Simulation summary

At the OFR2 level, BaIrPb [P4/nmm] shows a mean density of states in a window of roughly ±0.2 eV centred on EF of 0.729 states/eV per atom.
At the BLYP level, CaCu₅As₄ [P3̄m1] shows a mean density of states in a window of roughly ±0.2 eV centred on EF of 0.465 states/eV per atom.